Simulation summary

| crystal | system | theory | remark | isotropic ¹⁷O hyperfine coupling a [MHz] | axial ¹⁷O hyperfine coupling b (A∥ = a + 2b) [MHz] |
|---|---|---|---|---|---|
| monoclinic hafnium dioxide | Ni at the Hf position, charge -2, spin 1, about C1 symmetry, nucleus: O with 3 Hf at 2.08 to 2.20 Å and 1 Ni at 2.30 Å, 2.3 Å from the atom with the most spin | r2SCAN on HSE06 geometries | in a test radical the isotropic part was over 25% off the all-electron value | -11.3 | -3.16 |